Calculated properties

amorphous multicomponent oxide with In, Ga and Zn cations in a mole ratio of 3:2:1, In atom (bonded to 5 O and 1 H; to 6 O without the defect; 2.20 Å from the defect) at an O vacancy holding one H (charge -1; as H on metal; the missing O was bonded to 2 In, 1 Ga and 1 Zn; nearest metals Zn at 1.8 Å, Ga at 2.0 Å, In at 2.2 Å, In at 2.6 Å and In at 3.3 Å) / LAK on r2SCAN geometries (remark: such values missed their lab check, which had only other elements; a learned potential made the glass; it may ionize in a larger cell; metals trap two of the electrons, and in HSE06 such forms are almost never as stable as charge +1; includes a lasting rearrangement of the glass) / QCC C_Q for In-115: 244 MHz
amorphous indium-zinc oxide (2:1 In:Zn), In atom (bonded to 5 O; 3.64 Å from the defect) at interstitial H (charge +1; as a hydroxyl; nearest metals Zn at 2.3 Å, In at 2.6 Å, In at 2.7 Å, In at 2.8 Å and In at 3.0 Å) / HSE06 on r2SCAN geometries (remark: such values missed their lab check, which had only other elements; a learned potential made the glass) / QCC C_Q for In-115: 189 MHz